r2SCAN+rVV10 predicts that a freestanding anatase-phase (I41/amd) TiO2 nanosheet with (001) faces and 6 cation layers (2×2 cell, with 3 × (O replaced by 2 F) on each face per 57 Å² cell) (remark: not checked against measurements) has an interlayer separation Δz between cation planes 1 and 2 (plane 1 at the surface, two-face average) of 2.395 Å, an interlayer separation Δz between cation planes 2 and 3 (plane 1 at the surface, two-face average) of 2.376 Å and an interlayer separation Δz between cation planes 3 and 4 (plane 1 at the surface, two-face average) of 2.383 Å.

r2SCAN on HSE06 geometries predicts that the O-vacancy pair (O(i)–V(Si)) in 4H-SiC (polytype: 4H, defect charge: +1, total spin: 1/2, Si site: hexagonal, approx. defect point group: Cs) (remark: a lower, rearranged state exists) has an integrated spin density summed over all C sites of 0.91 electrons, an integrated spin density summed over all O sites of 0.04 electrons and an integrated spin density summed over all Si sites of 0.05 electrons.

transition-state theory on rev-vdW-DF2//r2SCAN+rVV10 predicts that the reaction [C6H13S]* + Hf(NMe2)4 → NMe2* + [C6H13S]Hf(NMe2)3 (Hf(NMe2)4 = tetrakis(dimethylamido)hafnium) at a full inhibitor layer of hexanethiol (bound by HexSH + OH* → C6H13S* + H2O; 4.2 per nm²), less one molecule per cell, on OH-terminated amorphous HfO2 (6.7 OH nm⁻²) (surface cell area 1.19 nm², p = 10 Pa) (remark: not checked against measurements; from a constrained structure, not a true saddle; in the adsorbed product the ligand only bridges to the surface; one patch of a glass that a learned potential made; the constraint may raise the top; the separated products may be too high; with estimated vibrations) has a log10 of the net rate per site in s⁻¹ at 150 °C, ignoring competing reactions of -15.7, a log10 of the net rate per site in s⁻¹ at 250 °C, ignoring competing reactions of -13.8 and a log10 of the net rate per site in s⁻¹ at 350 °C, ignoring competing reactions of -12.5.

HSE06 at r2SCAN's lattice gives the N-N pair (NO–NO) in cubic Cu2O in Pn-3m, no. 224 (charge -1, D2d symmetry, local vibrational mode: the highest of 3, 2-fold degenerate) (remark: its lab check passed, but had no case like this) a harmonic vibrational frequency of 704 cm-1.

transition-state theory on rev-vdW-DF2//r2SCAN+rVV10 gives the reaction O-H* + Hf(MeCp)2Me(OMe) → O-Hf(MeCp)2Me* + MeOH (Hf(MeCp)2Me(OMe) = methoxo(methyl)bis(methylcyclopentadienyl)hafnium) on hydroxylated monoclinic ZrO2(-111), with 4.5 bridging OH per nm² (1.33 nm² cell, gas at 10 Pa) (remark: not checked against measurements) an Arrhenius activation energy for product desorption into the gas phase at 250 °C of 0.57 eV and a log10(k_des/s⁻¹) of the gaseous product at 250 °C of 11.7.

LC-ωPBE-D3(BJ)/SMD//B3LYP-D4 gives the aqueous cleavage of the W-O bond of WO2(OH)-OWO2OH (a cluster model of WO3) by Cl⁻ (3 further explicit waters, etchant at 1 mol/L, a path on which the metal first binds the new group) (remark: this method missed its lab check; the metal has fewer neighbors than in many solids, so may react far more easily than its film; the metal may hold too few waters; ωB97M-V's barriers on metals are below measured ones; forms with a further bridge, which can be much lower, were left out) a Gibbs free energy barrier at 25 °C (largest rise from the reactants or any preceding minimum) of 42.4 kJ/mol and a base-10 logarithm of the per-bond Eyring rate in s⁻¹ at 25 °C and an etchant concentration of 1 mol L⁻¹ of 5.4.

r2SCAN+rVV10 predicts that perovskite SrTiO3 with 1 Zr for Ti in 4 formula units ((001) film clamped to the lattice of SrVO3, space group P4) (remark: not checked against measurements; for one orientation of the dopants) has a greatest distance of any O atom from its ideal site of 0.47 Å.

r2SCAN+rVV10 predicts that the reaction MoCl5 → MoCl5* (between the inhibitors) at a full inhibitor layer of butanethiol (bound by BuSH → C4H9S* + ½ H2; 5.7 per nm²), less one molecule per cell, on clean Ru(0001) (cell footprint 1.57 nm²) (remark: not checked against measurements; the inhibitors move aside, over an unknown barrier) has a ΔE_rxn (separated reactants → adsorbed products) of -3.54 eV.